Computed values

Formula & Space group & System & Functional & Result \\
\hline
tetragonal PbSnTe2 & P4/mmm & (110) slab, 6.4 Å film & LAK & electron affinity χ 3.17 eV \\
orthorhombic AuSn2 & Pbca & (001) slab, 11.8 Å film & PBEsol & average nearest-neighbour interatomic distance 2.704 angstrom; film thickness measured between the outermost atomic centers 9.356 angstrom; smallest interatomic separation 2.682 angstrom \\